According to transition-state theory on rev-vdW-DF2//r2SCAN+rVV10, the reaction [C6H6N]* + MoCl5 → Cl* + [C6H6N]MoCl4 at a full inhibitor layer of aniline (bound by aniline → C6H6N* + ½ H2; 4.3 per nm²) on pristine NiAl(110) (in-plane cell area 0.92 nm², pressure of the gas 10 Pa) (remark: not checked against measurements; a lower path may exist; from a constrained structure, not a true saddle; other bonds change too; the adsorbed precursor is ionized, so this holds only at about one per cell; the top may be a constrained point on the way into the layer; with estimated vibrations) has a log10 of the net turnover frequency in s⁻¹ at 250 °C, neglecting competing reactions of -14.7, a log10 of the net turnover frequency in s⁻¹ at 400 °C, neglecting competing reactions of -11.5 and a log10 of the net turnover frequency in s⁻¹ at 550 °C, neglecting competing reactions of -9.5.
According to transition-state theory on HSE06-D3(BJ)//r2SCAN+rVV10, the reaction N-H* + HfCl4 → N-HfCl3* + HCl at a full inhibitor layer of butyltrihydroxysilane (bound by Si(nBu)(OH)3 + NH2* → SiC4H11O3* + NH3; 3.4 per nm²) on amorphous Si3N4 with 4.3 NH2 and 4.3 NH per nm² (1.16 nm² cell, gas at 10 Pa) (remark: not checked against measurements; an unconfirmed saddle; its edge-sharing tetrahedra may be unusually reactive; one patch of a glass that a learned potential made; the separated products may be too high; the slab has a lower form; with estimated vibrations) has a log10 of the net turnover frequency in s⁻¹ at 150 °C, neglecting competing reactions of -16.2, a log10 of the net turnover frequency in s⁻¹ at 250 °C, neglecting competing reactions of -13.5 and a log10 of the net turnover frequency in s⁻¹ at 350 °C, neglecting competing reactions of -11.6.
According to transition-state theory on optB88-vdW//r2SCAN+rVV10, the reaction HfCp2Cl2 → Hf(C5H5)2Cl* + Cl* (HfCp2Cl2 = dichlorobis(cyclopentadienyl)hafnium) at a full inhibitor layer of bis(dimethylamino)dimethylsilane (bound by SiMe2(NMe2)2 → SiC6H17N2* + ½ H2; 1.9 per nm²), less one molecule per cell, on bare ruthenium(0001) (in-plane cell area 1.57 nm², pressure of the gas 10 Pa) (remark: not checked against measurements; from a constrained structure, not a true saddle; the product can fall back, so it assumes a further step that takes 1 s; with estimated vibrations) has a log10 of the net turnover frequency in s⁻¹ at 150 °C, neglecting competing reactions of -8.1, a log10 of the net turnover frequency in s⁻¹ at 250 °C, neglecting competing reactions of -8.3 and a log10 of the net turnover frequency in s⁻¹ at 350 °C, neglecting competing reactions of -9.3.
According to transition-state theory on rev-vdW-DF2//r2SCAN+rVV10, the reaction O-H* + MoO2Cl2 → O-MoO2Cl* + HCl at a full inhibitor layer of butyltrihydroxysilane (bound by Si(nBu)(OH)3 + H* → SiC4H11O2* + H2O; 2.8 per nm²), less one molecule per cell, on amorphous SiO2 with 4.1 OH per nm² (1.45 nm² cell, gas at 10 Pa) (remark: not checked against measurements; one patch of a glass that a learned potential made; the slab has a lower form; with estimated vibrations) has a log10 of the net turnover frequency in s⁻¹ at 250 °C, neglecting competing reactions of 2.4, a log10 of the net turnover frequency in s⁻¹ at 400 °C, neglecting competing reactions of 1.6 and a log10 of the net turnover frequency in s⁻¹ at 550 °C, neglecting competing reactions of 1.1.
At the transition-state theory on HSE06-D3(BJ)//r2SCAN+rVV10 level, the reaction [C4H12NSi]* + Mo(MeCp)(CO)2(NO) → [C4H12NSi]Mo(MeCp)(CO)(NO)* + CO (Mo(MeCp)(CO)2(NO) = dicarbonyl(methylcyclopentadienyl)(nitrosyl)molybdenum) at a full inhibitor layer of bis(dimethylamino)dimethylsilane (bound by SiMe2(NMe2)2 + H* → SiC4H12N* + C2H7N; 1.8 per nm²) on amorphous Al2O3 with 7.2 OH per nm² (1.11 nm² cell, gas at 10 Pa) (remark: not checked against measurements; an unconfirmed saddle; one patch of a glass that a learned potential made; the slab has a lower form; with estimated vibrations) shows a log10 of the net turnover frequency in s⁻¹ at 150 °C, neglecting competing reactions of -20.3, a log10 of the net turnover frequency in s⁻¹ at 250 °C, neglecting competing reactions of -16.9 and a log10 of the net turnover frequency in s⁻¹ at 350 °C, neglecting competing reactions of -14.6.
At the transition-state theory on optB88-vdW//r2SCAN+rVV10 level, the reaction [C4H9S]* + MoOF4 → F* + [C4H9S]MoOF3* at a full inhibitor layer of butanethiol (bound by BuSH → C4H9S* + ½ H2; 5.9 per nm²), less one molecule per cell, on bare molybdenum(110) (in-plane cell area 1.54 nm², pressure of the gas 10 Pa) (remark: not checked against measurements; a structure isn't fully relaxed; from a constrained structure, not a true saddle; its electronic state is in doubt; the adsorbed precursor is ionized, so this holds only at about one per cell; the top may be a constrained point on the way into the layer; with estimated vibrations) shows a log10 of the net turnover frequency in s⁻¹ at 250 °C, neglecting competing reactions of 4.2, a log10 of the net turnover frequency in s⁻¹ at 400 °C, neglecting competing reactions of 4.2 and a log10 of the net turnover frequency in s⁻¹ at 550 °C, neglecting competing reactions of 4.0.
According to transition-state theory on r2SCAN+rVV10, the reaction [I]* + Hf(NMe2)4 → NMe2* + [I]Hf(NMe2)3 (Hf(NMe2)4 = tetrakis(dimethylamido)hafnium) at a full inhibitor layer of iodoethane (bound by EtI → C2H5* + I*; 2.7 per nm²) on bare copper(111) (in-plane cell area 1.48 nm², pressure of the gas 10 Pa) (remark: not checked against measurements; from a constrained structure, not a true saddle; with estimated vibrations) has a log10 of the net turnover frequency in s⁻¹ at 150 °C, neglecting competing reactions of -15.6, a log10 of the net turnover frequency in s⁻¹ at 250 °C, neglecting competing reactions of -13.7 and a log10 of the net turnover frequency in s⁻¹ at 350 °C, neglecting competing reactions of -12.3.
According to transition-state theory on optB88-vdW//r2SCAN+rVV10, the reaction Zr(NMe2)4 → C8H23N4Zr* + H* (by C-H scission; Zr(NMe2)4 = tetrakis(dimethylamido)zirconium) at a full inhibitor layer of (dimethylamino)trimethylsilane (bound by SiMe3(NMe2) → SiC5H14N* + ½ H2; 2.0 per nm²), less one molecule per cell, on bare tungsten(110) (in-plane cell area 1.48 nm², pressure of the gas 10 Pa) (remark: not checked against measurements; other bonds change too; with estimated vibrations) has a log10 of the net turnover frequency in s⁻¹ at 150 °C, neglecting competing reactions of 4.2, a log10 of the net turnover frequency in s⁻¹ at 250 °C, neglecting competing reactions of 4.1 and a log10 of the net turnover frequency in s⁻¹ at 350 °C, neglecting competing reactions of 3.9.